Computed values

Within r2SCAN meta-GGA, TaTlS₃ [#62] (uniaxial strain ε = +2.25% along [100]) is found to have a distance from sulfur to the furthest atom in its first coordination sphere of 2.768 angstrom and a mean transverse normal strain of -0.774 %.
ordered W₀.₅Mo₀.₅SSe [#8] (uniaxial strain ε = +0.8% along [010]) was studied in PBE+D3(BJ), where its distance from sulfur to the furthest atom in its first coordination sphere equals 2.416 angstrom and its mean transverse normal strain equals -0.172 %.
Within r2SCAN meta-GGA, ordered PbS₀.₅Te₀.₅ [#25] (ε_biax = +3% in the (100) plane) is found to have a distance from sulfur to the furthest atom in its first coordination sphere of 3.661 angstrom and a lattice strain Δd/d0 of the (100) planes of -1.942 %.
BaZnOS [Cmcm] (-2% uniaxial strain along [100]) was studied in r2SCAN meta-GGA, where its distance from sulfur to the furthest atom in its first coordination sphere equals 2.307 angstrom and its mean transverse normal strain equals 0.592 %.
Within PBE+D3(BJ), ordered WS₀.₅Se₁.₅ [#10] (ε_biax = -1% in the (001) plane) is found to have a distance from sulfur to the furthest atom in its first coordination sphere of 2.406 angstrom and a lattice strain Δd/d0 of the (001) planes of 0.388 %.
ordered PdSe₀.₅S₁.₅ [#7] (ε_biax = -0.8% in the (001) plane) was studied in rev-vdW-DF2, where its distance from sulfur to the furthest atom in its first coordination sphere equals 2.341 angstrom and its lattice strain Δd/d0 of the (001) planes equals 0.245 %.
Within r2SCAN meta-GGA, ordered ZnS₀.₆Se₀.₂Te₀.₂ [#44] is found to have a distance from sulfur to the furthest atom in its first coordination sphere of 2.365 angstrom.
ordered PtS₀.₅Se₀.₅Te [#6] (ε_biax = +2% in the (001) plane) was studied in rev-vdW-DF2, where its distance from sulfur to the furthest atom in its first coordination sphere equals 2.531 angstrom and its lattice strain Δd/d0 of the (001) planes equals -1.390 %.
NbWS2Se2 [Pm] (+1.5% uniaxial strain along [010]) was studied in PBE+D3(BJ), where its distance from sulfur to the furthest atom in its first coordination sphere equals 2.446 angstrom and its mean transverse normal strain equals -0.297 %.
Within rev-vdW-DF2, WSnS₂Se₂ [#10] (at 2 gigapascals) is found to have a distance from sulfur to the furthest atom in its first coordination sphere of 2.675 angstrom and a relative volume change of -4.903 %.
WTiS4 [Imma] (at 15 GPa) was studied in r2SCAN meta-GGA, where its distance from sulfur to the furthest atom in its first coordination sphere equals 2.373 angstrom and its relative volume change equals -14.87 %.
Within PBE+D3(BJ), NbW₂VS₈ [#25] (ε_biax = +0.8% in the (010) plane) is found to have a distance from sulfur to the furthest atom in its first coordination sphere of 2.444 angstrom and a lattice strain Δd/d0 of the (010) planes of -0.205 %.
Within GGA-PBEsol, PdSeS [#14] (+2.25% [010]/[100] shear strain) (remark: doubtful) is found to have a distance from sulfur to the furthest atom in its first coordination sphere of 2.340 angstrom.
MoReS3Se [Pm] (+1% biaxial strain in the (001) plane) was studied in PBE+D3(BJ), where its distance from sulfur to the furthest atom in its first coordination sphere equals 2.457 angstrom and its lattice strain Δd/d0 of the (001) planes equals -0.561 %.
RhSr₂O₂S₂ [#44] was studied in GGA-PBE, where its distance from sulfur to the furthest atom in its first coordination sphere equals 2.603 angstrom.
ordered Cd₀.₅Hg₀.₅S₀.₅Te₀.₅ [#25] (ε_biax = -1% in the (001) plane) was studied in GGA-PBE, where its distance from sulfur to the furthest atom in its first coordination sphere equals 2.642 angstrom and its lattice strain Δd/d0 of the (001) planes equals 1.430 %.